Computed values

Q: What does optB88-vdW//rev-vdW-DF2 give for dissociation of H from adsorbed BH2OC(CH3)(CHC(CH3)(O)), leaving BHOC(CH3)(CHC(CH3)(O))* with H* also adsorbed, at Mo(321) (remark: the same calculation in rev-vdW-DF2 missed its lab check; a lower, chelated state may have been missed)?
A: The activation barrier relative to the adsorbed reactant is 0.20 eV.

Task: estimate the rev-vdW-DF2 result for the bond-breaking step that turns adsorbed COOH into adsorbed CO2 plus hydrogen adatom on Hf/N-terminated HfN(100) (remark: this method missed its lab check).
Answer: activation barrier relative to the adsorbed reactant 1.09 eV

Task: estimate the rev-vdW-DF2 result for the reaction Ru(cod)(CO)3* → Ru(cod)(CO)2* + CO* on Ru(0001) precovered with 7.5 O per nm² (1.59 nm² cell, cod: 1,5-cyclooctadiene) (remark: this method missed its lab check on clean surfaces' barriers; a ligand is bound by another atom than usual; the barrier may be far too high, as the path may not begin at the reactant's lowest pose).
Answer: activation barrier relative to the adsorbed reactant 0.44 eV

Task: estimate the rev-vdW-DF2 result for CH3CH(ads) → CH2CH(ads) + H(ads) on Al-terminated D023-ZrAl3(110) (remark: this method missed its lab check).
Answer: activation barrier relative to the adsorbed reactant 1.23 eV

Q: What does optB88-vdW//rev-vdW-DF2 give for the TiSi2(131) surface step SiHCH3(ad) → SiCH3(ad) + H(ad) (Strukturbericht C54, Si/Ti-terminated, cell edges a < b < c) (remark: the same calculation in rev-vdW-DF2 missed its lab check)?
A: The activation barrier relative to the adsorbed reactant is 0.36 eV.

Task: estimate the optB88-vdW//rev-vdW-DF2 result for the reaction Al(dmap)Cl2* → AlCl2* + dmap* on Al-terminated NiAl(100) (dmap: 1-dimethylamino-2-propoxide) (remark: the same calculation in rev-vdW-DF2 missed its lab check; only an estimate, as no saddle converged; further bonds break past the saddle).
Answer: activation barrier relative to the adsorbed reactant 1.43 eV and ETS relative to the gas-phase reactant -1.26 eV

Task: estimate the r2SCAN+rVV10//rev-vdW-DF2 result for the bond-breaking step that turns adsorbed CH3NH2 into adsorbed CH3NH plus hydrogen adatom on Al/Ru-terminated RuAl(110) (remark: the same calculation in rev-vdW-DF2 missed its lab check; the slab's lower magnetic state isn't used).
Answer: activation barrier relative to the adsorbed reactant 1.14 eV and ETS relative to the gas-phase reactant -0.22 eV

Q: What does RPBE//rev-vdW-DF2 give for CHCCHCHCHC(a) → CHCCH(a) + CHCHC(a), TiN(100), N/Ti termination?
A: The activation barrier relative to the adsorbed reactant is 1.59 eV.